Calculated properties

cubic hafnium titanium oxide Hf3TiO8 [P-43m] by PET-OMAD-S (machine-learned potential) => bulk modulus B0 231 GPa
cubic Ag-Zn-In compound AgZnIn [F-43m] by HSE06 => bulk modulus B0 58 GPa
monoclinic Cd2MgHg2ZnS6 [Cm] by SevenNet-0 (machine-learned potential) => bulk modulus B0 52 GPa
monoclinic H4FeO2Br2 [C2/m] by LDA+U => bulk modulus B0 36 GPa
Eu2AgMg [Amm2] by PBEsol => bulk modulus B0 26 GPa
tetragonal Na2CdSiSe4 [I-42m] by PBEsol => bulk modulus B0 30 GPa
monoclinic W4S2TeSe5 [Cm] by rVV10 (remark: doubtful: it relaxed to a cell whose proportions differ from the given one's by over 8%) => bulk modulus B0 51 GPa
trigonal zirconium titanium telluride Zr2TiTe6 [P-3m1] by rVV10 => bulk modulus B0 31 GPa
trigonal tantalum niobium vanadium nitride TaNb2VN4 [P3m1] by PET-MAD-S 1.6 (machine-learned potential) => bulk modulus B0 283 GPa
VCr2 [I4/mmm] by PBEsol => bulk modulus B0 257 GPa
orthorhombic Cd2HgS2Te [Imm2] by Stillinger-Weber (force field) => bulk modulus B0 55 GPa
MgCdZn3S5 [R3m] by r2SCAN => bulk modulus B0 69 GPa
tetragonal Ti-Ru-Rh-Al compound TiRuRhAl [P4mm] by r2SCAN => bulk modulus B0 221 GPa
tetragonal Mg-Ag-Sn compound MgAgSn2 [P4/mmm] by PET-OMAD-S (machine-learned potential) => bulk modulus B0 56 GPa
BaCaC4N4S4 [C2] by PBEsol => bulk modulus B0 24 GPa
hexagonal rubidium cadmium phosphide RbCdP [P63/mmc] by PET-OMat-S (machine-learned potential) => bulk modulus B0 27 GPa
FrOsF6 [R-3m] by HSE03 => bulk modulus B0 11 GPa
trigonal strontium lead copper phosphide SrPbCu2P2 [P-3m1] by PBEsol => bulk modulus B0 79 GPa
Sc3ZrO [Pm-3m] by PET-OMAD-S (machine-learned potential) => bulk modulus B0 86 GPa
tetragonal CsK4CuO2S [P4/mmm] by PBEsol => bulk modulus B0 27 GPa
tetragonal Ru-Rh-Pt compound RuRhPt2 [P4/mmm] by PBEsol => bulk modulus B0 306 GPa
triclinic indium aluminum gallium telluride In2AlGaTe4 [P1] by PBEsol => bulk modulus B0 23 GPa
cubic Rb3SeO4H [P-43m] by LDA => bulk modulus B0 32 GPa
SrCa2Al [P4mm] by PET-OMAD-S (machine-learned potential) => bulk modulus B0 21 GPa
orthorhombic Ta2ZrAsP2 [Amm2] by PBEsol => bulk modulus B0 177 GPa
Y2Se3 [C2/m] by PET-OMat-S (machine-learned potential) => bulk modulus B0 40 GPa
monoclinic Sb4O2S2TeSe [Cm] by HSE06+D3(BJ) => bulk modulus B0 35 GPa
tetragonal lutetium scandium indium nitride LuSc2InN [P4/mmm] by PET-MAD-S 1.6 (machine-learned potential) => bulk modulus B0 95 GPa
Ag2CaSiTe4 [I-42m] by MACE-MPA-0 (machine-learned potential) => bulk modulus B0 33 GPa
monoclinic barium zinc bismuth phosphide Ba4Zn2Bi3P [Cm] by MACE-MPA-0 (machine-learned potential) => bulk modulus B0 31 GPa
trigonal SnSi5C6 [P31m] by PET-MAD-S 1.6 (machine-learned potential) => bulk modulus B0 198 GPa
Au2InGaO4 [Pnnm] by PET-MAD-S 1.6+D3(BJ) (machine-learned potential) => bulk modulus B0 152 GPa